## amorphous In-Ga-Zn oxide (In:Ga:Zn = 2:1:3), In atom (with a share of the trapped electrons; neighbours O at 2.08, 2.20 and 2.32 Å; nearest metal Zn at 2.61 Å; 1.65 Å from the defect) at an O vacancy (charge 0; the missing O was bonded to 2 In and 2 Zn; nearest metals Zn at 1.6 Å, In at 1.7 Å, In at 2.4 Å, Zn at 2.4 Å and Zn at 3.7 Å)
DFT (r2SCAN) results
remark: such values missed their lab check, which had only other elements; a learned potential made the glass
nuclear quadrupole interaction constant C_Q(¹¹⁵In): -446 MHz
asymmetry parameter of the nuclear quadrupole interaction: 0.27

## gaseous GaHCl2
PBE0-D3(BJ) results
electric dipole moment: 1.77 D
HOMO energy level: -9.17 eV
computed HOMO–LUMO gap: 7.42 eV
ZPE: 24.7 kJ mol⁻¹
S° at T = 298 K: 300 J/(mol K)
harmonic wavenumber of the strongest infrared band: 440 cm⁻¹

## adsorbed AlH(CH3) on Al-terminated RuAl(100) carrying 22.3 pre-adsorbed Ru per nm², 1.07 nm² cell
r²SCAN+rVV10//rev-vdW-DF2 results
remark: the same calculation in rev-vdW-DF2 missed its lab check on clean surfaces; a bond is so stretched that an adsorbate may be little more than its pieces; the program warned about an electronic state; the layer is metastable
formation energy relative to Al(s) and CH4(g): -2.74 eV
adsorption energy relative to that on the clean surface (positive = destabilized): -2.96 eV

## Al7BN8 [Cm], Y on Al's site, an ordered alloy, on the 4b site with 4 N neighbours at a mean 1.90 Å
hybrid DFT (HSE06) results
minimum Y–N interatomic distance in charge state +3: 2.15 Å
Y dopant offset from the lattice site at q = +3: 0.37 Å
minimum Y–N interatomic distance in charge state +2: 2.14 Å
Y dopant offset from the lattice site at q = +2: 0.33 Å
minimum Y–N interatomic distance in charge state 0: 2.12 Å
Y dopant offset from the lattice site at q = 0: 0.08 Å

## protonolysis reaction SiHCl3(g) + CH3OH(g) → SiCl3OCH3(g) + H2(g)
PW6B95-D3(BJ)//ωB97X-D3(BJ) results
remark: the same calculation in ωB97M-V missed its lab check on activation energies
activation enthalpy at 298 K relative to the separated reactants on the singlet surface: 114.3 kJ mol⁻¹

## amorphous SiO2 with 4.1 OH per nm², reaction O-H* + MoCl5 → O-MoCl4* + HCl at a full inhibitor layer of (dimethylamino)trimethylsilane (bound by SiMe3(NMe2) + H* → SiC3H9* + C2H7N; 2.8 per nm²), less one molecule per cell,, 1.45 nm² cell, gas at 10 Pa
transition-state theory on optB88-vdW//r²SCAN+rVV10 results
remark: not checked against measurements; one patch of a glass that a learned potential made; the slab has a lower form; with estimated vibrations
Arrhenius activation energy for reaction from the adsorbed state (400 °C): 0.84 eV
log10 of the surface reaction rate constant relative to the adsorbed state, k in s⁻¹, T = 400 °C: 5.8
log10 of the reactive uptake coefficient at 400 °C: -5.4

## amorphous Ta2O5 surface bearing 4.7 OH groups per nm², Hf(NO3)4 adsorbed, 1.27 nm² cell
transition-state theory on r²SCAN+rVV10 results
remark: not checked against measurements; one patch of a glass that a learned potential made; the slab has a lower form
Arrhenius activation energy of molecular desorption at 250 °C: 2.37 eV
base-10 logarithm of the Arrhenius A factor for non-dissociative desorption in s⁻¹ at 250 °C: 20.4
log10 of the molecular desorption rate constant in s⁻¹ at 150 °C: -7.8
log10 of the molecular desorption rate constant in s⁻¹ at 250 °C: -2.4
log10 of the molecular desorption rate constant in s⁻¹ at 350 °C: 1.3
log10 of the molecular desorption rate constant in s⁻¹ at 450 °C: 3.9

## bare Cu(111), surface Cu atom (bonded to 9 Cu, and to O of the adsorbate; 0.1 Å above the adsorbate-free surface's top heavy atom; one of 4 alike) beside intact adsorbed O2, coverage 1.14 per nm²
r²SCAN+rVV10 results
smallest bonded Cu–Cu distance: 2.54 Å
max. Cu-Cu bond distance: 2.60 Å
r(Cu_surf–O_ads): 2.07 Å

## non-crystalline Ga-Zn oxide of metal composition Ga:Zn = 1:1, H atom (neighbours Zn at 1.63 Å (which has 2 O), Zn at 1.64 Å (3 O); nearest O at 2.76 and 2.82 Å) at an O vacancy holding one H (charge 0; as H on metal; the missing O was bonded to 1 Ga and 3 Zn; nearest metals Zn at 1.7 Å, Zn at 2.0 Å, Ga at 2.2 Å, Zn at 2.7 Å and Ga at 3.3 Å)
HSE06 on r²SCAN geometries results
remark: not checked against measurements; a learned potential made the glass; this form is never the stable one in HSE06
A_iso(¹H): 104 MHz
A_min(¹H) (hyperfine principal value of smallest magnitude): 101 MHz
middle eigenvalue of the ¹H hyperfine matrix (ordered by magnitude): 102 MHz
principal hyperfine parameter Aii of ¹H (largest in magnitude): 109 MHz

## clean CoSi2(111) with the surface stacking sequence Si/Co/Si, surface Co atom (bonded to 7 Si, and to Si of the adsorbate; 0.5 Å below the adsorbate-free surface's top heavy atom) beside reacted SiH3(NMe2) (split into C2H8NSi (on Co and Si) and H (on Co and Si)), coverage 0.91 per nm²
r²SCAN ΔSCF on r²SCAN+rVV10 geometries results
remark: its lab check passed, but had no case like this; other products may be lower
XPS chemical shift of Co 2p3/2 from the substrate component: 0.23 eV
initial-state component of the Co 2p3/2 binding energy shift with respect to the substrate line: 0.27 eV
ΔBE_final(Co 2p3/2) vs. substrate peak: -0.04 eV

## Ta(NH2)F2* → Ta(NH2)F* + F* on the N-terminated ε-TaN(10-11) surface
rev-vdW-DF2 results
r(Ta···F) of the scissile bond in the transition structure: 3.00 Å
magnitude of the imaginary frequency at the transition state in the rigid-slab approximation: 96 cm⁻¹
net Bader charge on the adsorbate in the activated complex: -0.06 e
zero-point energy correction to the forward activation energy: -0.02 eV

## diamond cubic Si [Fd-3m], interstitial Al, charge +1, no free-carrier scattering
HSE06 (partly with r²SCAN force constants) + T-matrix and Boltzmann transport results
remark: the same calculation in r2SCAN missed its lab check on dopants that give free carriers; from a small supercell, whose images affect the defect strongly
lattice heat conductivity for 1 × 10¹⁷ defects per cubic centimetre at room temperature: 174 W/(m·K)
lattice thermal conductivity κL (300 K, 1e18 defects/cm³): 172 W/(m·K)
lattice thermal conductivity (LTC) with 1 × 10^19 defects/cm^3 at room temperature: 160 W/(m·K)
300 K lattice thermal conductivity at a defect density of 1E20 cm-3: 112 W/(m·K)
lattice part of the thermal conductivity at room temperature with 1 × 10²¹ defects per cm³: 54.4 W/(m·K)

## amorphous phase of InGaZnO4 (270 K/ps quench), Zn atom (bonded to 4 O; to 5 O without the defect; 2.23 Å from the defect) at an O vacancy holding one H (charge +1; as H on metal; the missing O was bonded to 2 In, 1 Ga and 1 Zn; nearest metals Ga at 1.8 Å, Zn at 2.2 Å, In at 2.6 Å, In at 2.8 Å and Ga at 3.3 Å)
DFT (r2SCAN) results
remark: not checked against measurements; a learned potential made the glass; without the cell's charged background, about 0.2 eV higher per unit of positive charge; with the core hole its sign may differ
Zn 1s BE shift (initial state only) vs. mean Zn BE of the defect-free film: 0.40 eV
ΔEB(Zn 1s, initial state) with respect to the same site in the defect-free cell: 0.06 eV

## second transition state in the aqueous oxidation of the Si-H bond of Si(OSiH3)(SiH3)(OH)-H (a cluster model of silicon with oxygen) by HO2⁻, 3 further explicit waters, etchant at 1 mol/L, multistep oxidation; at this point: H-O forms, Si-H breaks and O-O breaks
B3LYP-D4/C-PCM results
Si–H_LG distance (LG: leaving group): 1.615 Å
modulus of the imaginary frequency ωi: 657 cm⁻¹

## hydroxylated monoclinic HfO2(001) with 7.6 bridging OH/nm², reaction O-H* + AlMe2Cl → O-AlMeCl* + CH4 (first ligand exchange), 1.06 nm² cell
r²SCAN+rVV10 results
d(H–C) at the TS (bond formed): 1.48 Å
d(Al–O) at the TS (bond formed): 1.86 Å
transition-state interatomic distance of the O–H bond broken in the reaction: 1.16 Å
transition-state interatomic distance of the Al–C bond broken in the reaction: 2.15 Å
lower-bound estimate of the transition structure's imaginary frequency: 717 cm⁻¹

## lone iridium atom on a free-standing one-layer 1T-PtS2 membrane with one missing S atom in the top face
rev-vdW-DF2 on r²SCAN+rVV10 geometries results
remark: not checked against measurements; from below, a trap on the path costs more to leave
Ea for penetration of the sheet from above, from the landing site: 2.05 eV
out-of-plane diffusion barrier across the sheet from the bottom side, from the landing site: 0.72 eV

## tetragonal ZrO2, Si substituting for O, with the pure elements as reservoirs
rev-vdW-DF2 with HSE06 band edges results
remark: an unsure finite-size correction; not checked against measurements
formation energy ΔEf with the Fermi level at the center of the bandgap: 1.53 eV
thermodynamically stable charge state at EF = E_VBM + Eg/2: 6 e

## non-crystalline In-Ga oxide of metal composition In:Ga = 3:1, O atom (bonded to 4 In; 2.91 Å from the defect) at an O vacancy holding one H (charge +1; as H on metal; the missing O was bonded to 2 In and 2 Ga; nearest metals Ga at 2.0 Å, In at 2.1 Å, Ga at 2.3 Å, In at 2.7 Å and Ga at 3.3 Å)
DFT (r2SCAN) results
remark: such values missed their lab check; a learned potential made the glass; the sign means little, as η is near 1
C_Q (e²qQ/h) of ¹⁷O: 1.14 MHz
asymmetry parameter of the nuclear quadrupole interaction: 0.96

## thermal ALD of RhAl on Al/Rh-terminated RhAl(110) from Rh(acac)(CO)2, then Al(CH3)3, doses: 10 Pa for 2 s then 100 Pa for 10 s, with 5 s purges, acac: acetylacetonate
a mean-field microkinetic model on optB88-vdW//rev-vdW-DF2 (worse than guessing on published processes) results
remark: this model missed its lab check; the model has no sink for the precursor's carbon, so any that stays limits growth; saturation is unsure, as dense layers rebuild the surface; no growth of RhAl, with solid Al2O3 favoured; that may be false, as this functional puts deposition too far uphill; not yet steady
net areal density of Al atoms added per cycle at 400 °C: 0.011 atoms/nm²
net areal density of Rh atoms added per cycle at 400 °C: 0.00 atoms/nm²

## 2H-MoSe2, Sn substituting for Mo
hybrid DFT (HSE06) results
minimum Sn–Se interatomic distance in charge state +1: 2.64 Å
Sn dopant offset from the lattice site at q = +1: 0.07 Å
minimum Sn–Se interatomic distance in charge state 0: 2.63 Å
Sn dopant offset from the lattice site at q = 0: 0.06 Å
minimum Sn–Se interatomic distance in charge state -1: 2.61 Å
Sn dopant offset from the lattice site at q = -1: 0.10 Å

## bare amorphous Al2O3, MoO2Cl2 adsorbed on a full inhibitor layer of (dimethylamino)trimethylsilane (bound by SiMe3(NMe2) → SiC4H12N* + CH3*; 0.9 per nm²), 1.11 nm² cell
transition-state theory on rev-vdW-DF2//r²SCAN+rVV10 results
remark: not checked against measurements; one patch of a glass that a learned potential made; with estimated vibrations
Arrhenius activation energy of molecular desorption at 400 °C: 1.46 eV
log10 of the molecular desorption rate constant in s⁻¹ at 250 °C: 4.9
log10 of the molecular desorption rate constant in s⁻¹ at 400 °C: 8.0
log10 of the molecular desorption rate constant in s⁻¹ at 550 °C: 10.0

## gaseous C6F6⁺, doublet, cation of: hexafluorobenzene
ωB97X-D3(BJ) results
lowest Hirshfeld atomic spin density among the C atoms: 0.05
highest Hirshfeld-partitioned spin population at a single C center: 0.28

## the gas-phase dissociative ionization e⁻ + IrCp(CO)(CNMe) → IrCp(CNMe)⁺ + CO + 2 e⁻, CNMe: methyl isocyanide
B2GP-PLYP-D3(BJ)//ωB97X-D3(BJ) results
remark: not checked against measurements
thermodynamic threshold energy at 0 K: 9.26 eV

## O-site Cl dopant in a-In2O3, at an O site originally bonded to In at 2.09 Å, In at 2.14 Å, In at 2.17 Å, Fermi level at the conduction band minimum, against ½Cl2 and ½O2
hybrid DFT (HSE06) results
remark: a learned potential made the glass; not checked against measurements; one site in one model
defect formation energy E^f[X^q] for q = +1: 0.45 eV